Compound  Symmetry  Case  Functional  Remark  ω_max(Γ) [1/cm]  lab value
Cd₄Zn₃S₆Se  R3m  -  PET-OMat-S+D3(BJ) (machine-learned potential)  without LO-TO splitting  332  -
La₄InGaN₂  P6̄m2  -  MACE-MPA-0 (machine-learned potential)  without LO-TO splitting  209  -
NbHf₂Te₃SSe₂  Cm  -  rVV10  without LO-TO splitting  297  -
WPt7  Fm-3m  -  PET-OMat-S (machine-learned potential)  without LO-TO splitting  184  -
CdAl₄Sb₄O  R3m  -  SevenNet-0 (machine-learned potential)  without LO-TO splitting  606  -
Pd₃Cu₄  Immm  -  EAM (force field)  doubtful: it relaxed to a cell whose proportions differ from the given one's by over 8%; without LO-TO splitting  236  -
C₂N₂O₆S₂  C2/c  at 4.5 GPa  rVV10  doubtful: the cell isn't fully relaxed; without LO-TO splitting  1646  -
Li₂HCl  R3̄m  (0001)-plane biaxial strain: +3%  DFT-PBEsol  without LO-TO splitting  729  -
YScSe  P4/nmm  -  PET-MAD-S 1.6 (machine-learned potential)  without LO-TO splitting  316  -
ordered Al₀.₅Ga₀.₅  Cmcm  -  DFT-PBEsol  without LO-TO splitting  274  -
Sr₃Mo₂Se₇  I4/mmm  -  PET-OMat-S (machine-learned potential)  without LO-TO splitting  270  -
Ni2PbGa2  P63/mmc  -  MACE-MPA-0 (machine-learned potential)  without LO-TO splitting  185  -
BaSrHf2O6  R3m  -  DFT-r2SCAN  doubtful; without LO-TO splitting  853  -
TiNiGe  P-6m2  -  PET-OMat-S (machine-learned potential)  without LO-TO splitting  286  -
NbTaGe  P4/nmm  -  DFT-PBEsol  without LO-TO splitting  260  -
In₃Ga₄N₄As₃  R3m  -  SevenNet-l3i5 (machine-learned potential)  without LO-TO splitting  507  -
C10H2I2O2S2  P21/c  -  CHGNet 0.3.0+D3(BJ) (machine-learned potential)  without LO-TO splitting  3273  -
PbSnZnSe₃  P3m1  -  PET-OMat-S (machine-learned potential)  without LO-TO splitting  206  -
NaCrTe₂  R3̄m  -  DFT-HSE06  without LO-TO splitting  252  -
HfCoIn₅  P4/mmm  -  DFT-HSE06  without LO-TO splitting  206  -
Cs2SnF6  Fm-3m  -  DFT-PBEsol  without LO-TO splitting  540  -
LaCu₂Ga₂  P4/nmm  -  DFT-r2SCAN  without LO-TO splitting  203  -
γ-Ba₄Ta₂O₉  P6₃/m  +1.2% uniaxial strain parallel to [11̄00]  DFT-r2SCAN  without LO-TO splitting  800  -
CaGa₂GeO₆  R3̄  -  MACE-MPA-0 (machine-learned potential)  without LO-TO splitting  598  -
CaLa₂CoO₆  R3̄  -  DFT-r2SCAN  without LO-TO splitting  678  -
Nb₂NiAl₃  P6₃/mmc  -  MACE-MPA-0 (machine-learned potential)  without LO-TO splitting  455  -
YZrPt2  P4/mmm  -  PET-OMAD-S (machine-learned potential)  without LO-TO splitting  209  -
LuYAsSb  R3m  -  DFT-HSE06  without LO-TO splitting  185  -
BaAs2Cl8  C2/m  -  PET-MAD-S 1.6+D3(BJ) (machine-learned potential)  without LO-TO splitting  384  -
B1 TlCl  -  (110)-plane biaxial strain: +1%  DFT-HSE06  without LO-TO splitting  62  unstrained TlCl (Pm-3m): zone-centre TO phonon = 63 cm⁻¹ (infrared reflectivity oscillator fit)
Ag2MnI6  Fm-3m  -  DFT-PBEsol  without LO-TO splitting  225  -
RhIn₂  Fm3̄m  -  AM05  without LO-TO splitting  168  -